Calculated properties

We ran r2SCAN with HSE06 band edges on W on Sb's site in NaBa4Sb3O12 (Im-3m) (in the growth that favours it most) (remark: further charges may be stable) and found that its ΔEf(q = +1) with the Fermi energy at the VBM is -2.54 eV and its ΔEf(q = 0) with the Fermi energy at the VBM is 0.54 eV.

We ran r2SCAN with HSE06 band edges on an interstitial Cu atom (Cu_i) in delta-UO3 (μi fixed by the host's decomposition phases) (remark: further charges may be stable; The perfect crystal gains by a distortion that a defect or a carrier set off in another calculation, so it is probably unstable at 0 K, and these numbers are for the undistorted form) and found that its ΔEf(q = +1) with the Fermi energy at the VBM is -1.34 eV and its ΔEf(q = 0) with the Fermi energy at the VBM is 0.95 eV.